ωB97M-V/SMD//B3LYP-D4 gives the aqueous cleavage of the Si-O bond of Si(CH3)(OH)2-OSiH3 (a cluster model of a low-k organosilicate) by HF (3 further explicit waters, etchant at 1 mol/L, associative path) (remark: this method missed its lab check) a Gibbs free energy of the reactant complex relative to the separated reactants at 25 °C of 17.8 kJ/mol, a free energy of TS1 (Si–F formation with H transfer) relative to the isolated reactants at 25 °C of 71.5 kJ/mol, a G(first intermediate, adduct) − G(separated reactants) at 25 °C of 64.2 kJ/mol, a Gibbs free energy of the second intermediate (adduct) relative to the separated reactants at 25 °C of 45.0 kJ/mol and a relative free energy of the product complex (PC) at 25 °C, with the sum of the isolated reactants set to zero of 8.8 kJ/mol.
ωB97M-V/SMD//B3LYP-D4 gives the aqueous cleavage of the Sb-O bond of Sb(OH)2-OSb(OH)2 (a cluster model of the native oxide of a III-V compound of Sb) by HCl (3 further explicit waters, etchant at 1 mol/L, its parts already together, associative path) (remark: this method missed its lab check) a Gibbs free energy of the reactant complex relative to the separated reactants at 25 °C of 0.4 kJ/mol, a G(first intermediate, adduct) − G(separated reactants) at 25 °C of 9.4 kJ/mol, a ΔG‡(TS2, H transfer) measured from the separated reactants at 25 °C of 12.5 kJ/mol, a Gibbs free energy of the second intermediate (adduct) relative to the separated reactants at 25 °C of -9.8 kJ/mol and a relative free energy of the product complex (PC) at 25 °C, with the sum of the isolated reactants set to zero of -7.0 kJ/mol.
r²SCAN-D4/SMD//B3LYP-D4 gives the aqueous cleavage of the Si-H bond of Si(OSiH3)2(SiH3)-H (a cluster model of silicon's native oxide) by F⁻ (3 further explicit waters, etchant at 1 mol/L, associative path) (remark: this method missed its lab check) a Gibbs free energy of the reactant complex relative to the separated reactants at 25 °C of 22.9 kJ/mol, a free energy ΔG of the reaction intermediate referenced to infinitely separated reactants (adduct, 25 °C) of 20.1 kJ/mol, a free energy of the second transition state (Si–H bond breaking and hydrogen transfer) with respect to the isolated reactants at 25 °C of 52.4 kJ/mol and a relative free energy of the product complex (PC) at 25 °C, with the sum of the isolated reactants set to zero of -68.6 kJ/mol.
ωB97M-V/C-PCM//B3LYP-D4 gives the Ge–H oxidation reaction of GeH(GeH$_{3}$)$_{2}$-H (a model cluster for germanium) with the HO$_{2}$⁻ ion in aqueous solution (6 further explicit waters, etchant at 1 mol/L, one-step oxidation) (remark: this method missed its lab check) a Gibbs free energy of the reactant complex relative to the separated reactants at 25 °C of 35.5 kJ/mol and a relative free energy of the product complex (PC) at 25 °C, with the sum of the isolated reactants set to zero of -330.7 kJ/mol.